Task: estimate the r²SCAN+rVV10 result for a single Pd adatom at a densely packed step edge of Cu(100) (remark: this method missed its lab check on barriers).
Answer: Ed on the upper terrace (hop mechanism) 0.740 eV, hopping activation energy along the base of the step 0.389 eV, step-descent barrier by hopping, from the upper step edge 1.221 eV, additional step-edge barrier for hopping down, taken as descent saddle energy minus terrace saddle energy 0.479 eV, activation energy for step descent via the exchange mechanism, starting at the upper edge 0.650 eV and Schwoebel barrier for exchange at the step edge (descent saddle less terrace saddle) -0.092 eV

Q: What does r²SCAN+rVV10 give for one Br atom on free-standing graphene with a divacancy rebuilt as three pentagons and three heptagons (where it lands) (remark: within the noise)?
A: The ω_harm of the guest (2nd highest mode, fixed sheet) is 89 cm⁻¹ and the 3rd highest harmonic normal-mode frequency of the guest with all host atoms frozen is 70 cm⁻¹.

Q: What does LAK on r²SCAN geometries give for an O vacancy holding one H (charge 0; as H on metal; the missing O was bonded to 2 In and 2 Ga; nearest metals In at 1.8 Å, Ga at 2.1 Å, In at 2.5 Å, Ga at 2.9 Å and In at 3.0 Å) in amorphous In-Ga oxide (In:Ga = 2:1) (remark: not checked against measurements; a learned potential made the glass; it may ionize in a larger cell; this form is never the stable one in HSE06)?
A: The standard deviation of the complete electron paramagnetic resonance line shape from hyperfine coupling to indium, gallium and hydrogen nuclei is 343.8 mT, the standard deviation of the complete electron paramagnetic resonance line shape from hyperfine coupling to all indium, gallium and hydrogen nuclei but the single largest contributor is 111.0 mT and the spin delocalization (participation ratio, fraction of the ~180-atom cell) is 0.049.

Q: What does RPBE on r²SCAN geometries give for the recoil ejection of SiBr from the surface of Br-modified Si(100) (1.7 Br atoms/nm² added to the clean p(2×2) buckled-dimer surface) (kick along the outward normal to the group SiBr as a whole, which has 3 Si-Si bonds to the surface and whose Si lies 2.08 Å below the highest atom, 1.18 nm² cell at 0 K) (remark: the same calculation in r2SCAN missed its lab check on differences between elements' cohesive energies)?
A: The unrelaxed removal energy of neutral SiBr (all atoms fixed) is 5.12 eV.

Task: estimate the r²SCAN result for cerium-doped Hf0.5Zr0.5O2 in the polar Pca2_1 phase, Ce on 12.5% of cation sites (clamped to the polar phase's (111) plane at 0% biaxial strain, in its own lowest orientation, one quasi-random Hf14Zr14Ce4O64 cell) (remark: not checked against measurements).
Answer: calculated Eg (counting any defect levels) 2.25 eV

Q: What does RPBE//PBE0-D3(BJ) give for the gas-phase reaction CHCCHCCO → CHCCHC + CO (remark: not checked against measurements; a species has a lower, rearranged form)?
A: The enthalpy of reaction at 298 K is 397.7 kJ mol⁻¹.

Task: estimate the G0W0@ωB97X-D3(BJ)//ωB97X-D3(BJ) result for gaseous Zr(MeCp) (name: (methylcyclopentadienyl)zirconium) (remark: not checked against measurements; a ground state's spin is unsure).
Answer: binding energy of occupied level 7 counted down from the HOMO, degenerate levels counted once 12.6 eV, binding energy of occupied level 8 counted down from the HOMO, degenerate levels counted once 12.6 eV, binding energy of occupied level 9 counted down from the HOMO, degenerate levels counted once 13.3 eV, binding energy of occupied level 10 counted down from the HOMO, degenerate levels counted once 13.5 eV, binding energy of occupied level 11 counted down from the HOMO, degenerate levels counted once 14.5 eV and binding energy of occupied level 12 counted down from the HOMO, degenerate levels counted once 14.5 eV

Q: What does optB88-vdW//rev-vdW-DF2 give for the reaction of gaseous Ti(C6H6)2 with 1/2 Si2H6(g) to give solid TiSi, 2 C6H6(g) and 3/2 H2(g) (remark: this method missed its lab check, putting depositions too far uphill)?
A: The E_elec(products) − E_elec(reactants) is -1.61 eV, the reaction free energy ΔG(T = 200 °C, pi = 1 bar for each gas) is -2.73 eV, the reaction free energy ΔG(T = 300 °C, pi = 1 bar for each gas) is -2.95 eV and the reaction free energy ΔG(T = 400 °C, pi = 1 bar for each gas) is -3.18 eV.

Q: What does RPBE give for a regular Si-Si bond near the interface of SiO2 on relaxed Si0.25Ge0.75(001) (0.7 Å into the Si0.25Ge0.75 from interface 2, total charge 0, reaction: Si-Si + NH3 → Si-NH2 + H-Si) (remark: one path at one site in one model; an end point may not be fully relaxed; not checked against measurements)?
A: The apparent activation energy relative to the separated neutral site and gas-phase NH3 is 3.11 eV and the formation energy of the final state from the neutral site and gas-phase NH3 is 1.12 eV.

Q: What does HSE06 (partly with r²SCAN force constants) + T-matrix and Boltzmann transport give for interstitial Au in beta-Si3N4 [P63/m] (charge +1, no free-carrier scattering, averaged over directions) (remark: the same calculation in r2SCAN missed its lab check on dopants that give free carriers; the defect's scattering is probably a little low; this method makes the pure crystal's conductivity far too high)?
A: The lattice thermal conductivity at 300 K for a defect concentration of 1 × 10¹⁷ cm⁻³ is 204 W m⁻¹ K⁻¹, the kL (300 K, defect conc. 1e18 cm⁻³) is 199 W m⁻¹ K⁻¹, the lattice thermal conductivity at 300 K for a defect concentration of 1 × 10¹⁹ cm⁻³ is 176 W m⁻¹ K⁻¹, the phononic thermal conductivity at 300 K with 1 × 10²⁰ defects per cubic centimeter is 117 W m⁻¹ K⁻¹ and the lattice thermal conductivity at 300 K for a defect concentration of 1 × 10²¹ cm⁻³ is 39.9 W m⁻¹ K⁻¹.

Task: estimate the r²SCAN+rVV10//rev-vdW-DF2 result for NH3 adsorbed on N-precovered (5.9 nm⁻²) Si-terminated NbSi2(10-12) (1.53 nm² cell) (remark: the same calculation in rev-vdW-DF2 missed its lab check on clean surfaces; the surface itself rearranges; the layer rearranges into a lower form than its reference; an adsorbed state may be short-lived).
Answer: energy of adsorption (negative = exothermic) -1.25 eV and adsorption energy penalty vs. the clean surface (positive = weaker binding) -0.28 eV

Task: estimate the binary-encounter-Bethe (BEB) theory on G0W0 levels//ωB97X-D3(BJ) result for gaseous FeI2(CO) (name: carbonyldiiodoiron) (remark: not checked against measurements).
Answer: peak total electron-impact ionisation cross-section 17.0 Å² and electron energy at the peak of the ionisation cross section 64 eV